First-principles data

Cs2AgVTeS3 (Cc), neutral silver vacancy defect (Va_Ag); r²SCAN+rVV10; change in net magnetic moment per vacancy 0.00 μ_B
CsAgTe (R-3), (11-20) slab; r²SCAN+rVV10 (remark: perhaps lowered by a distortion); surface energy 0.29 J m⁻²
Cs16Ag7Bi8RhBr48 (I4/m); HSEsol; ΔEf -1.23 eV atom⁻¹
Ta2PtSe7 (C2/m); r²SCAN+rVV10; bulk modulus B0 40 GPa
Mg6Sb2Te3 (I-4m2); hybrid DFT (HSE06); computed lowest direct bandgap 2.08 eV; computed E_gap with SO coupling 1.88 eV
Ac3Ru4Ge13 (Pm-3n); DFT (r2SCAN); volume per atom 20.1 Å³ per atom
Gd3Sc2Al3O12 garnet; r²SCAN+rVV10; mass density 5.82 g/cc; energy relative to competing phases 2 meV per atom; cohesive energy (E_coh) 7.05 eV atom⁻¹ [experiment: density 5.822 g/cm³ (single crystal)]
BeAl2Si34C36 (Cm); DFT (r2SCAN); volume per atom 10.3 Å³ per atom
TiMo2B4 (Immm), (112) surface; DFT (r2SCAN); work function Φ 4.61 eV
GdLu7Mo12O48 (P1); DFT (r2SCAN); ΔEf -2.70 eV atom⁻¹
YAl2C2 (P6_3/mmc); DFT (r2SCAN); bulk modulus B0 140 GPa
NbO-type WN, (1 1 0) slab; DFT (r2SCAN); work function Φ 3.87 eV [experiment: WN (phase not stated): work function 5 eV]
La2ZrBe4 (R-3m), (0001) slab; r²SCAN+rVV10; surface energy 0.84 J m⁻²
Zn8(SeO5)(SeO4)7 (P1); hybrid DFT (HSE06); computed band-gap energy 3.98 eV
Cu3Ag (P4/nmm); DFT (r2SCAN); computed band-gap energy 0.00 eV
BiIn2AsS2 (P3m1); rev-vdW-DF2; volume per atom 28.1 Å³ per atom
Ga(OH)2Cl (C2/c); DFT (r2SCAN); bulk modulus B0 15 GPa
CsLaRh4Si4 (P4/mmm), (0 0 1) slab, another cut; DFT (r2SCAN); surface energy 0.53 J m⁻²
RuAsP3 (P1); r²SCAN+rVV10; modulus of rigidity (G) 107 GPa; elastic modulus (E) 259 GPa
HfNi4Pt (F-43m); DFT (r2SCAN); RMS Fermi velocity vF,rms 2.75 10⁵ m/s; ħω_p,a 3.11 eV; intraband plasma frequency for b-axis polarisation 3.11 eV; ωp (E ∥ c) 3.11 eV
Ti3Cd2B4 (P-3m1); DFT (r2SCAN); bulk modulus B0 146 GPa
Ta2Te3O14 (P2_1/c); DFT (r2SCAN); modulus of rigidity (G) 101 GPa; elastic modulus (E) 237 GPa
Sr3SiO5 (P4/ncc), site: Sr1; r²SCAN+U, at the ground state's structure; estimated EC − E_5d(Ce³⁺) 1.39 eV
YPd4Cu6Au2 (Immm), (0 0 1) slab; RPBE; RPBE adsorption energy of O 0.40 eV; ΔE_CO* (RPBE) -1.08 eV; E_ads(O) − E_ads(CO) (RPBE) 1.48 eV
Ge5Te2 (P-3m1); r²SCAN+rVV10; net magnetization 0.00 Bohr magnetons per atom
Li2CdTiTe4 (I-42m); DD-r²SCANH with spin-orbit coupling; computed band-gap energy 1.64 eV
Cu16HgIn8Al8S31 (P1); r²SCANh; ΔEf -0.80 eV atom⁻¹
TiPt2Al7 (I4/mmm); DFT (r2SCAN); net magnetization 0.00 Bohr magnetons per atom
RhIrP (F-43m), (2 1 0) slab; DFT (r2SCAN); surface energy 2.16 J m⁻²
CsCl-type LiPb; DFT (r2SCAN); bulk modulus B0 35 GPa
Ga3Al5Sb8 (P-4), (1 0 2) slab; r²SCAN+rVV10; surface energy 0.73 J m⁻²
Si4N5 (R-3); DFT (r2SCAN); bulk modulus B0 201 GPa